DFT results

Formula; Space group; Case; Method; Remark; Result
O-site vacancy in 1:1 In:Ga amorphous oxide (cation atomic ratio); -; independent structural model 3 with 180 atoms; DD-PBE0; "a learned potential made the glass; not checked against measurements; corrected for the glass's own relaxation"; (+2/0) charge transition level below the conduction band minimum, between the most stable site of each charge state 0.01 eV
isolated system of one neutral germanium atom and one neutral osmium atom; -; most stable electronic state found within the spin-unrestricted approach; scalar-relativistic r²SCAN; -; "expectation value of the total spin-squared operator S² at r = 0.8 Å 0.00; expectation value of the total spin-squared operator S² at r = 0.9 Å 0.00; expectation value of the total spin-squared operator S² at r = 1 Å 0.00; expectation value of the total spin-squared operator S² at r = 1.1 Å 0.00; expectation value of the total spin-squared operator S² at r = 1.2 Å 0.00; expectation value of the total spin-squared operator S² at r = 1.3 Å 0.49"
clean Mo(110) surface; -; "C atom (bonded to 3 H and N; one of 9 alike) of intact adsorbed Ta(NMe2)5, adsorption density 0.89 nm⁻²"; RPBE ΔSCF on r²SCAN+rVV10 geometries; "not checked against measurements; partly dissociated, with a bond stretched by over 18%; at best metastable, as a reacted form is lower"; C 1s binding energy shift relative to C bonded to 3 H and N in gas-phase Ta(NMe2)5, with the work function of the adsorbate-free surface added -0.63 eV
wurtzite GaN with Yb on 16.7% of the cation sites; -; stress-free, one quasi-random Ga40Yb8N48 cell; DFT-HSE06; not checked against measurements; thickness-mode electromechanical coupling coefficient kt² 5.2 %
HfO2; Pca21; interstitial H next to interstitial O, charge +1, at a 3-fold site of O, C1 symmetry, local vibrational mode: the 2nd highest of 4, mainly a stretch of O-O; DFT-r2SCAN; "its lab check passed, but had no case like this; the structure may be metastable in r2SCAN"; "isotopic shift in harmonic frequency when the defect's ¹⁶O is replaced by ¹⁸O -25.4 cm-1; harmonic ¹⁶O → ¹⁸O isotope shift for an O atom 1.45 Å from the defect O atom -28.9 cm-1"
an isolated pair of neutral Sb and Ir atoms; -; lowest electronic state found; scalar-relativistic r²SCAN; -; "energy of the next electron configuration found above the lowest at 0.45 Å separation 0.27 eV; energy of the next electron configuration found above the lowest at 0.5 Å separation 0.28 eV; energy of the next electron configuration found above the lowest at 0.6 Å separation 0.77 eV; energy of the next electron configuration found above the lowest at 0.7 Å separation 0.93 eV; energy of the next electron configuration found above the lowest at 0.8 Å separation 0.99 eV; energy of the next electron configuration found above the lowest at 1 Å separation 0.95 eV"
amorphous InGaZnO4; -; "O atom (bonded to 1 In, 1 Ga and 1 Zn; to 2 In, 1 Ga and 1 Zn without the defect; 2.61 Å from the defect) at an O vacancy (charge 0; the missing O was bonded to 1 In, 1 Ga and 1 Zn; nearest metals In at 1.6 Å, Ga at 1.6 Å, Zn at 2.7 Å, Zn at 3.1 Å and Ga at 3.4 Å)"; HSE06 on r²SCAN geometries; "such values missed their lab check; a learned potential made the glass"; C_Q(¹⁷O) 3.61 MHz
an isolated pair of neutral Ni and Ge atoms; -; lowest electronic state found, relative to the separate atoms; scalar-relativistic CCSD(T); "not checked against measurements; less sure, as one determinant describes the pair poorly"; "interaction energy at a separation of 1 Å 95.60 eV; interaction energy at a separation of 2 Å -2.313 eV"
hydroxylated α-quartz SiO2(0001) (9.7 geminal OH/nm²); -; "N atom (in C8H26N4Sn; bonded to 2 C and Sn; one of 2 alike) of reacted Sn(NMe2)4 (turned into C8H26N4Sn (with H2 from the slab, on O)), adsorption density 0.70 nm⁻²"; r²SCAN ΔSCF on r²SCAN+rVV10 geometries; "its lab check passed, but had no case like this; other products may be lower"; N 1s binding energy (referenced to the vacuum level of the adsorbate-free surface, calibrated to one measured line) 404.18 eV
gaseous Hf(tBu)Cl2; -; name: (tert-butyl)dichlorohafnium; ωB97M-V//ωB97X-D3(BJ); not checked against measurements; electron affinity (adiabatic) 0.96 eV
amorphous oxide of In and Ga in the atomic ratio 3:1; -; "O atom (bonded to 4 In; 3.54 Å from the defect) at an O vacancy (charge 0; the missing O was bonded to 4 In; nearest metals In at 1.9 Å, In at 2.1 Å, In at 2.3 Å, In at 3.0 Å and Ga at 3.2 Å)"; DFT-r2SCAN; "such values missed their lab check; a learned potential made the glass; it may ionize in a larger cell"; "C_Q(¹⁷O) 1.76 MHz; quadrupolar asymmetry 0.41"
polar orthorhombic (Pca21) HfO2 with Ta on 3.12% of the cation sites and N on 1.56% of the anion sites; -; stress-free, one quasi-random Hf31TaO63N cell; DFT-PBEsol; -; "ε_r^S (static, mean) 22.7; clamped static relative permittivity along a (long axis) 20.2; static dielectric constant along b at fixed strain 25.1; clamped static relative permittivity along the polar axis c 22.9"
the gas-phase reaction PH3 + HF → PH2F + H2; -; -; transition-state theory on CCSD(T)//PBE0-D3(BJ); "not checked against measurements; the barrier from the reactants' complex may be much higher"; "log10 of the effective first-order rate constant in s⁻¹ for 100 Pa of coreactant at 200 °C -26.2; log10 of the effective first-order rate constant in s⁻¹ for 100 Pa of coreactant at 300 °C -20.8; log10 of the effective first-order rate constant in s⁻¹ for 100 Pa of coreactant at 400 °C -17.1"
GeLuPt; Pnma; r²SCAN geometry, b < a < c setting; r²SCAN + SOC + Boltzmann transport with a constant relaxation time; "the same calculation in r2SCAN missed its lab check on Hall coefficients for a constant mean free path; so anisotropic that a polycrystal's value can lie far from the mean"; "weak-field ordinary Hall coefficient at 295 K with the magnetic field along the a axis 6.94 ×10⁻¹⁰ m³/C; ordinary R_H (B ∥ b, B → 0, 295 K) 1.28 ×10⁻¹⁰ m³/C; ordinary weak-field Hall coefficient at 295 K with the field along the c axis (negative for electron-like carriers) 3.45 ×10⁻¹⁰ m³/C; direction-averaged ordinary low-field Hall coefficient R_H at 295 K (negative for electrons) 3.89 ×10⁻¹⁰ m³/C"
rhombohedral trinickel diselenide; R32; r2SCAN-optimized geometry; r²SCAN + Boltzmann transport with a constant relaxation time; this method missed its lab check on Hall coefficients for a constant mean free path; "weak-field ordinary Hall coefficient at 295 K with the magnetic field along the a axis -1.80 ×10⁻¹⁰ m³/C; ordinary weak-field Hall coefficient at 295 K with the field along the c axis (negative for electron-like carriers) -1.23 ×10⁻¹⁰ m³/C; direction-averaged ordinary low-field Hall coefficient R_H at 295 K (negative for electrons) -1.61 ×10⁻¹⁰ m³/C"
formation of the Rh(NH2)⁺/F⁻ ion pair in electron collisions with free RhF(NH2) molecules; -; -; B2GP-PLYP-D3(BJ)//ωB97X-D3(BJ); "not checked against measurements; a ground state's spin is unsure"; reaction threshold energy from thermochemistry at 0 K 8.33 eV
4H-polytype SiC(000-1) otherwise covered by H; -; reaction SiH4(g) → SiH3* + H* (dissociative adsorption) at two neighbouring top atoms (bare C and bare C), 0.98 nm² slab cell; r²SCAN+rVV10; its electronic state is in doubt; "TS distance between the Si and C atoms that become bonded 2.49 Å; TS distance between the H and C atoms that become bonded 1.98 Å; d(Si–H) at the TS (bond cleaved) 1.56 Å; lower bound on the TS imaginary frequency 442 cm-1"
amorphous Si3N4 with 4.3 NH2 and 4.3 NH per nm²; -; "reaction RuO4 → RuO4* (in which the surface's Si-N bond parts) at a full inhibitor layer of acetylacetone (enol) (bound by Hacac + NH2* → C5H7O2* + NH3; 3.4 per nm²), 1.16 nm² cell, gas at 10 Pa"; transition-state theory on HSE06-D3(BJ)//r²SCAN+rVV10; "not checked against measurements; from a constrained structure, not a true saddle; its edge-sharing tetrahedra may be unusually reactive; one patch of a glass that a learned potential made; the slab has a lower form; with estimated vibrations"; base-10 logarithm of the unimolecular rate constant from the adsorbed state in s⁻¹ at 250 °C -11.0
C on O's site with added F near the interface of amorphous SiO2 on amorphous InGaZnO4 (model 2); -; 4.0 Å into the amorphous InGaZnO4 from interface 1; TASK; "one site in one model; shallow levels aren't counted; includes a wider rearrangement of the stack"; "q(E_F = E_VBM), a-InGaZnO4 3 e; stable charge state at the CBM of amorphous InGaZnO4 1 e"
gaseous RuHCl3⁻; -; doublet, anion of: trichlorohydridoruthenium; PBE0-D3(BJ)//ωB97X-D3(BJ); a ground state's spin is unsure; electronic spin-state splitting E_quartet − E_doublet -0.01 eV
single Al atom on suspended monolayer h-BN with a six-atom nanopore (one ring missing); -; adatom at its binding site; r²SCAN+rVV10; this method missed its lab check; distance of the atom from the monolayer mid-plane 0.01 Å
monoclinic (P21/c) ZrO2 with Ca on 3.12% of the cation sites and Ta on 6.25% of the cation sites; -; stress-free, one quasi-random Zr29Ta2CaO64 cell; r²SCAN+rVV10; -; "average effective coordination number of O 3.4; mean bond length around O 2.136 Å"
dissociative attachment process e + CFCl3 → Cl⁻ + CFCl2 in the gas phase; -; -; B2GP-PLYP-D3(BJ)//ωB97X-D3(BJ); not checked against measurements; reaction threshold energy from thermochemistry at 0 K -0.43 eV
HN(CH3)2 adsorbed on Ir(111); -; -; rev-vdW-DF2; -; "vibrational zero-point energy change accompanying adsorption 0.08 eV; net Bader charge of the adsorbate 0.22 e; work-function difference between the surface with and without the adsorbate, one adsorbate per 1.03 nm² -1.24 eV; maximum harmonic vibrational wavenumber of the adsorbate 3296 cm-1"